[GGA-PBE] Al5As2Sb3 (space group I-4m2), (100) surface, 4.2 Å film: computed lowest direct bandgap = 1.317 eV
[vdW-DF-C09] AgCu5Sn2 (space group Pmm2, no. 25), indium on the silver site, 1 out of 4: DOS within ~0.4 eV of EF = 0.241 states/eV per atom
[PET-OMAD-S (machine-learned potential)] SnSi3 (space group P3m1), (11-20) surface, 4.1 Å film, hydrogen-capped: surface formation energy with respect to the bulk and H2 molecules = 0.154 J/m^2
[GGA-PBE] Sr2SnTiO6 (space group Fm-3m, no. 225): ΔHf = -2.63 eV/atom
[MACE-MPA-0 (machine-learned potential)] PdTa2S3TeSe2, sheet: ΔHf = -0.73 eV/atom
[GGA-PBE] MoCoSi (space group F-43m, no. 216), (110)-oriented surface, 5.9 Å thick: mean nearest-neighbour distance = 2.328 angstrom, separation of the film's two opposite outermost atomic planes = 4.051 angstrom, shortest nearest-neighbor distance = 2.257 angstrom
[GGA-PBEsol] Bi-I, (0001)-oriented surface, 3.9 Å thick: ionization potential (IP) = 4.69 eV
[LDA] CsCl (space group Pm-3m), (110) surface, 14.0 Å film: ionization potential (IP) = 5.68 eV; vs measured: CsCl (Pm-3m): ionisation energy = 7.71 eV (photoelectric threshold)
[r²SCAN] Mo (space group Im-3m, no. 229), (110)-oriented surface, 19.9 Å thick: DOS within ~0.2 eV of EF = 0.652 states/eV per atom
[EAM (force field)] Fe3CoPdNi (space group Amm2, no. 38): lowest optical-branch frequency at the BZ center (negative for an imaginary mode) = 138.7 cm^-1
[PET-OMat-S+D3(BJ) (machine-learned potential)] Sn3Si2C4Ge (space group P1, no. 1): volume = 15.2 Å³/atom
[GGA-PBE] ordered Mg0.5Zn0.5Se (space group P-4m2, no. 115), gallium on the magnesium site, 1 out of 8: cell parameter a = 4.144 angstrom, unit-cell parameter c = 5.909 angstrom, mean dopant–neighbour distance over the 4 closest atoms = 2.619 angstrom, volume change per atom = 0.717 %
[GGA-PBE] SiC (space group Cm, no. 8), (010)-oriented surface, 7.0 Å thick: DOS within ~0.2 eV of EF = 0.178 states/eV per atom
[GGA-PBE] ordered GaAs0.6Sb0.4 (space group C2, no. 5), (100)-oriented surface, 14.1 Å thick: electron affinity = 3.68 eV
[PBE0] alpha-AgCuPO4, neutral copper-site vacancy, cell size N_atoms = 28: total spin magnetic moment of the cell = 1 Bohr magnetons, maximum site-projected spin moment = 0.794 Bohr magnetons
[HSE] GeSi2N4 (space group P21/m, no. 11), (010)-oriented surface, 7.4 Å thick: ionization potential (IP) = 6.66 eV